DFT results

Th2Os2Ge2C (space group C2/m)
functional: r2SCAN
shortest Os–C bond length: 1.89 Å
shortest Os–Ge bond length: 2.50 Å
shortest Th–C bond length: 2.76 Å